Calculated properties

PBE+D3(BJ) gives Ag2PNS4 in Cm (-0.8% biaxial strain in the (001) plane) an average DOS within approximately ±0.2 eV of the Fermi level of 0.405 states/eV per atom, a strain energy per atom of 0.322 meV per atom and a mean in-plane stress σ_∥ (positive = tensile) of -0.252 GPa. DFT (PBEsol) gives AuCuSnBi in P2/m an average DOS within approximately ±0.2 eV of the Fermi level of 0.407 states/eV per atom. DFT (PBE) gives TaVSe5 in I4mm an average DOS within approximately ±0.2 eV of the Fermi level of 0.631 states/eV per atom, a spin polarization ratio near the Fermi energy of 12.00 % and a maximum atom-resolved spin moment of 0.424 μB. DFT (PBE) gives SiSn in Pmma (biaxial ε_∥ = -1.5%, (001) plane) (remark: doubtful) an average DOS within approximately ±0.2 eV of the Fermi level of 0.091 states/eV per atom. DFT (PBEsol) predicts that rock-salt LaS in Fm-3m (at 3 GPa) has an average DOS within approximately ±0.2 eV of the Fermi level of 0.525 states/eV per atom, an average Fermi velocity of 7.447 10⁵ m/s and a melting point of 2976 K. Experimentally, LaS (Fm-3m) at ambient pressure has a melting point of 2300 °C. DFT (PBEsol) gives CoVO4 in Cmmm (+1% biaxial strain in (010), no Poisson relaxation) an average DOS within approximately ±0.2 eV of the Fermi level of 0.518 states/eV per atom, a strain energy per atom of 3.756 meV per atom and a mean in-plane stress σ_∥ (positive = tensile) of 6.877 GPa. r²SCAN+D3(BJ) gives Ga3P2As in P-3m1 an average DOS within approximately ±0.2 eV of the Fermi level of 0.413 states/eV per atom. revPBE gives MnFe2 in Cmmm (+1.5% biaxial strain in (001), no Poisson relaxation) an average DOS within approximately ±0.2 eV of the Fermi level of 1.080 states/eV per atom, a spin polarization ratio near the Fermi energy of 53.28 % and a maximum atom-resolved spin moment of 2.387 μB.